r2SCAN+D3(BJ) run on Ni5AlSe2 (I4/mmm), +2.25% biaxial strain in the (001) plane finished: strain normal to the (001) plane = -2.470 %
r2SCAN run on Ta4FeP (P4/mcc), +1.2% biaxial strain in the (001) plane finished: strain normal to the (001) plane = -0.971 %
HSE06 run on Pb4CdTe5 (I4/mmm), -1% (001) biaxial strain finished: strain normal to the (001) plane = 0.184 %
PBEsol run on Fe6Cu3PdNi2 (P4/mmm), -1.5% (001) biaxial strain finished: strain normal to the (001) plane = 1.732 %